DFT results

| compound | system | theory | remark | s-electron gain inside the atomic sphere vs. the same atom with no defect |
|---|---|---|---|---|
| amorphous InGaZnO4 of low density (5.24 g/cm³) | Zn atom (with a share of the trapped electrons; neighbours O at 1.98, 1.99 and 2.02 Å; nearest metal In at 2.66 Å; 4.3 Å from the defect) at interstitial H (charge -1; as a hydroxyl; nearest metals Ga at 2.5 Å, In at 2.6 Å, In at 2.9 Å, Ga at 2.9 Å and In at 3.0 Å) | r2SCAN meta-GGA | a learned potential made the glass; metals trap two of the electrons, and in HSE06 such forms are almost never as stable as charge +1; includes a lasting rearrangement of the glass | 0.05 |